DFT results

Calculations on Pd7SbAs2 in I4/mmm with r2SCAN yield a reflectance (λ = 450 nm) of 43 %, a reflectance (λ = 550 nm) of 52 %, a reflectance (λ = 633 nm) of 59 % and a reflectance (λ = 650 nm) of 59 %.
Calculations on Sc4ZnGaAl2 in R-3m with r2SCAN yield a reflectance (λ = 450 nm) of 53 %, a reflectance (λ = 550 nm) of 58 %, a reflectance (λ = 633 nm) of 59 % and a reflectance (λ = 650 nm) of 60 %.
With r2SCAN, we obtain for Nb4Ir5Zn in P4/mmm a reflectance (λ = 450 nm) of 60 %, a reflectance (λ = 550 nm) of 57 %, a reflectance (λ = 633 nm) of 52 % and a reflectance (λ = 650 nm) of 51 %.
With r2SCAN, we obtain for Ti2NbC in C2/m a reflectance (λ = 450 nm) of 51 %, a reflectance (λ = 550 nm) of 49 %, a reflectance (λ = 633 nm) of 52 % and a reflectance (λ = 650 nm) of 52 %.
Calculations on Ag5Au6Ga in Immm with r2SCAN yield a reflectance (λ = 450 nm) of 52 %, a reflectance (λ = 550 nm) of 78 %, a reflectance (λ = 633 nm) of 86 % and a reflectance (λ = 650 nm) of 87 %.
Calculations on Fr2CuO2 in I4/mmm with r2SCAN+rVV10 yield a reflectance (λ = 450 nm) of 7 %, a reflectance (λ = 550 nm) of 36 %, a reflectance (λ = 633 nm) of 26 % and a reflectance (λ = 650 nm) of 25 %.
Calculations on Y3Au4Zn7 in C2/m with r2SCAN yield a reflectance (λ = 450 nm) of 56 %, a reflectance (λ = 550 nm) of 60 %, a reflectance (λ = 633 nm) of 66 % and a reflectance (λ = 650 nm) of 67 %.
Calculations on ScNi4B4 in P42/nmc with r2SCAN yield a reflectance (λ = 450 nm) of 47 %, a reflectance (λ = 550 nm) of 60 %, a reflectance (λ = 633 nm) of 58 % and a reflectance (λ = 650 nm) of 56 %.